First-principles data

We ran rev-vdW-DF2 on Co(CO)4(ads) on (Al,Co)-terminated CoAl(110) with H preadsorbed at 4.4 nm⁻² (0.91 nm² cell) (remark: this method missed its lab check on clean surfaces; it may split as it lands) and found that its adsorption energy E_ads (negative = bound) is -3.80 eV.
When Mg at the Rh/β-Si3N4 coincidence phase boundary, (111) plane of Rh against (0001) plane of β-Si3N4 (one solute atom per 1.56 nm², matched at 25:3 surface cells, rotated by 30°, Si3N4 strained by 2% and 2%) is calculated with DFT (r2SCAN) (remark: not checked against measurements; an idealized interface, with no sites tried inside the Si3N4; the host has moments that may be an artifact; the fracture surfaces are metastable), the fracture-surface segregation energy of a solute in Rh, from a bulk substitutional site to the Rh fracture surface, negative if bound is -0.73 eV.
When initially bare In0.5Ga0.5As(110), after adsorbing 16.5 Cl per nm² (1.46 nm² cell) is calculated with r2SCAN+rVV10 (remark: a rebuilt layer, which a real surface needn't reach; the alloy is an ordered stand-in; this method missed its lab check on level shifts), the highest occupied energy level in the top half of the slab with respect to vacuum is -7.30 eV and the vacuum-referenced CBM projected on the upper half of the slab is -6.00 eV.
We ran DFT (r2SCAN) on an O vacancy (charge 0) in non-crystalline InGaZnO4 formed by cooling at 3 kelvin per picosecond (remark: not checked against measurements; a learned potential made the glass; with the core hole its sign may differ; some sites may ionize in a larger cell; some sites include a lasting rearrangement of the glass) and found that its initial-state O 1s BE shift (avg. over O within 4 Å of the defect vs. same atoms without it, avg. of 31 sites) is 0.00 eV, its initial-state O 1s binding energy shift (averaged over O atoms within 4 Å of the defect, relative to the same atoms in the defect-free structure, minimum of 31 sites) is -0.14 eV, its O 1s core-level shift ΔEB in the initial-state approximation, averaged over all O within 4 Å of the defect and referenced to those atoms without the defect (highest value among 31 sites) is 0.12 eV and its 1σ spread over 31 sites of the initial-state O 1s core-level shift, site-averaged over O atoms within 4 Å of the defect, relative to those atoms without the defect is 0.08 eV.
We ran DFT (r2SCAN) on a Zn atom (bonded to 3 O; to 4 O without the defect; 1.70 Å from the defect) at an O vacancy (charge 0; the missing O was bonded to 1 In and 3 Zn; nearest metals Zn at 1.7 Å, Zn at 1.7 Å, Zn at 1.7 Å, In at 2.5 Å and In at 3.4 Å) in amorphous In-Zn oxide (In:Zn = 1:5) (remark: such values missed their lab check; a learned potential made the glass) and found that its ⁶⁷Zn C_Q is 18.8 MHz and its EFG asymmetry parameter η is 0.75.
When NO at the mono-H-terminated Si(110) surface, one H per topmost Si (coverage 0.80 per nm², intact) is calculated with r2SCAN+rVV10 (remark: at best metastable, as a reacted form is lower in r2SCAN+rVV10), the distortion energy of the surface on adsorption is 0.00 eV, the deformation energy of the adsorbate is 0.00 eV, the interaction energy (E_int) of the distorted fragments, adsorbate and surface is -0.12 eV, the nonlocal correlation contribution to the adsorption energy (dispersion) is -0.07 eV, the change in vibrational zero-point energy (ZPE) due to adsorption is 0.02 eV and the top harmonic vibrational wavenumber of the adsorbate is 1935 cm^-1.
We ran DFT (r2SCAN) on an O vacancy holding two H (charge +2) in amorphous In-Ga-Zn oxide (In:Ga:Zn = 1:1:4) (remark: not checked against measurements; a learned potential made the glass; without the cell's charged background, about 0.2 eV higher per unit of positive charge; with the core hole its sign may differ; some sites aren't minima in HSE06) and found that its site-averaged initial-state chemical shift of the O 1s binding energy (mean for O up to 4 Å from the defect, OH groups excluded, relative to their own defect-free values, 6 defect sites) is 0.15 eV, its initial-state O 1s BE shift (avg. over non-OH O within 4 Å of the defect vs. same atoms without it, min. of 6 sites) is 0.05 eV and its defect-induced change in the average initial-state 1s binding energy of the same non-hydroxyl oxygen atoms within 4 Å of the defect (maximum across 6 sites) is 0.19 eV.
When one impact of a neutral 5 eV H atom on bare TiN(100) (incident along the normal, aimed at a point 0.1 Å from the highest Ti atom, on a line that passes 0.10 Å from Ti 0.2 Å below the top and 0.10 Å from N 2.2 Å below the top, slab at 0 K, depths below the host's highest atom, negative above it) is calculated with r2SCAN molecular dynamics (remark: one trajectory, not a mean; leaves out the loss to the electrons, which may be larger), the kinetic energy (KE) of the substrate atoms at a simulation time of 0.3 fs is 0.00 eV, the kinetic energy (KE) of the substrate atoms at a simulation time of 2.1 fs is 0.01 eV, the kinetic energy (KE) of the substrate atoms at a simulation time of 3.9 fs is 0.03 eV, the kinetic energy (KE) of the substrate atoms at a simulation time of 6.1 fs is 0.06 eV, the kinetic energy (KE) of the substrate atoms at a simulation time of 7.1 fs is 0.19 eV and the kinetic energy (KE) of the substrate atoms at a simulation time of 9.2 fs is 0.28 eV.
We ran PBEsol on HSE06 geometries on a nearest-neighbor N_O–Si_Hf pair in hafnium zirconate (HfZrO4) (space group Pc) (polar orthorhombic phase, Hf and Zr in alternate (001) planes, charge +2, spin 1/2, on the O site with 2 Hf and 2 Zr at a mean 2.19 Å, about C1 symmetry, nucleus: N with 1 O at 1.36 Å, 1 Si at 1.81 Å and 1 Zr at 2.39 Å, part of the defect and with the most spin) and found that its ¹⁴N Fermi contact hyperfine constant is 23.6 MHz, its axial part b of the ¹⁴N hyperfine interaction (A∥ = a_iso + 2b) is 33.5 MHz and its integrated spin magnetization in the atom's Voronoi volume is 0.618 electrons.
When substitutional Nb on the Rh site at the Σ3 (111)[1-10] symmetric tilt grain boundary of CsCl-type RhAl (most stable site, one solute atom per 0.61 nm²) is calculated with DFT (r2SCAN), the nearest Al neighbour distance from the Nb solute is 2.76 Å, the nearest Rh neighbour distance from the Nb solute is 3.12 Å, the Hirshfeld magnetic moment on the Nb solute atom is 0.43 μ_B and the V_Vor(Nb solute) is 17.0 Å3.
When an ordered monolayer of the phosphonic acid C18H39O3P (R-PO(OH)2 → RPO3H* + ½ H2, R = octadecyl) on bare Ni(111) (3.21 molecules per nm², 1 per cell) is calculated with r2SCAN+rVV10 on rev-vdW-DF2 geometries (remark: this kind of calculation missed its lab check; such changes were mostly too negative), the work function change upon coating is -0.90 eV.
We ran hybrid DFT (HSE06) on Co_Mg in cubic magnesia (MgO) (space group Fm-3m) (charge -1, spin 1, about Oh symmetry) and found that its total spin population on the Co atoms is 1.91 electrons, its total spin population on the Mg atoms is -0.01 electrons and its total spin population on the O atoms is 0.10 electrons.